DFT results

formula  system  theory  remark  Ge 2p binding energy shift with respect to the pristine bulk [eV]
Ge  substitutional copper impurity, at the measured lattice, charge -3, atom: Ge with 1 Cu at 2.28 Å and 3 Ge at 2.45 to 2.46 Å, 2.3 Å from the defect  HSE06 ΔSCF on r2SCAN geometries  such values missed their lab check; one k-point can split like atoms by about 0.3 eV  -1.30